Calculated properties

- hexagonal CuLaP (No. 194): r2SCAN formation enthalpy -1.13 eV/atom
- VMoC2 (R-3m): PBE formation enthalpy -0.14 eV/atom
- cubic SnMgCa (No. 216): r2SCANh formation enthalpy -0.57 eV/atom
- CsAsF4 (P21): PBE formation enthalpy -2.43 eV/atom
- orthorhombic CuLaSeS (No. 62): PBE formation enthalpy -1.37 eV/atom
- tetragonal CoF2 (cobalt fluoride) (No. 136): r2SCAN+rVV10 formation enthalpy -2.26 eV/atom [observed: formation enthalpy -692 kJ/mol (single crystal, 298 K)]
- cubic CaO (quicklime) (No. 221): r2SCAN+rVV10 formation enthalpy -2.82 eV/atom [observed: CaO (Fm-3m): formation enthalpy -635.09 kJ/mol, or -3.2911 eV/atom]
- KCN (Imm2): r2SCAN formation enthalpy -0.38 eV/atom [observed: KCN (Fm-3m): formation enthalpy -113 kJ/mol (298 K)]